Computed values

## tetragonal TaZrC₂ (space group #123), Va_{C}⁰ defect (next to 2 Ta and 4 Zr), under -1.6% of biaxial strain in the (001) plane, 32-atom cell
PBE results
average displacement of first-nearest-neighbor atoms away from the defect site: 0.069 Å
maximum atomic displacement in the host lattice: 0.157 Å

## C54 TiSi₂, Si_{Ti}⁰ defect, 36-atom cell
PBE results
average displacement of first-nearest-neighbor atoms away from the defect site: 0.060 Å
maximum atomic displacement in the host lattice: 0.110 Å

## Y3Hf3CoHg2 (space group Amm2), neutral Y-on-Hg antisite, 27-atom cell
PBEsol results
average displacement of first-nearest-neighbor atoms away from the defect site: 0.031 Å
maximum atomic displacement in the host lattice: 0.172 Å

## L11 CuPt, Va_{Cu}⁰ defect, 32-atom cell
PBE results
average displacement of first-nearest-neighbor atoms away from the defect site: -0.019 Å
maximum atomic displacement in the host lattice: 0.022 Å

## cubic FeCo (space group #221), Va_{Fe}⁰ defect, 32-atom cell
PBEsol results
average displacement of first-nearest-neighbor atoms away from the defect site: -0.022 Å
maximum atomic displacement in the host lattice: 0.024 Å

## L10 PtCo, Va_{Co}⁰ defect, 32-atom cell
PBEsol results
average displacement of first-nearest-neighbor atoms away from the defect site: -0.005 Å
maximum atomic displacement in the host lattice: 0.030 Å

## cubic Ag₆MgCl₈ (space group #225), Va_{Ag}⁰ defect, 30-atom cell
PBEsol results
average displacement of first-nearest-neighbor atoms away from the defect site: 0.057 Å
maximum atomic displacement in the host lattice: 0.106 Å

## trigonal GeC (space group #156), Va_{Ge}⁰ defect (site 3 of 5), 30-atom cell
PBEsol results
average displacement of first-nearest-neighbor atoms away from the defect site: 0.203 Å
maximum atomic displacement in the host lattice: 0.214 Å

## orthorhombic Ga₄P₃N (space group #38), Va_{N}⁰ defect, 32-atom cell
LDA results
average displacement of first-nearest-neighbor atoms away from the defect site: 0.165 Å
maximum atomic displacement in the host lattice: 0.370 Å

## monoclinic AlCu₂ScO₄ (space group #10), Va_{Cu}⁰ defect (site 2 of 2), 32-atom cell
PBE results
average displacement of first-nearest-neighbor atoms away from the defect site: 0.061 Å
maximum atomic displacement in the host lattice: 0.153 Å

## monoclinic AlScY₂N₄ (space group #10), Va_{N}⁰ defect (next to 1 Al, 2 Sc and 3 Y), 32-atom cell
PBEsol results
average displacement of first-nearest-neighbor atoms away from the defect site: 0.065 Å
maximum atomic displacement in the host lattice: 0.152 Å

## trigonal Mg₈Ca₃Sr (space group #156), Va_{Ca}⁰ defect (next to 4 Ca and 12 Mg), 36-atom cell
PBEsol results
average displacement of first-nearest-neighbor atoms away from the defect site: 0.013 Å
maximum atomic displacement in the host lattice: 0.124 Å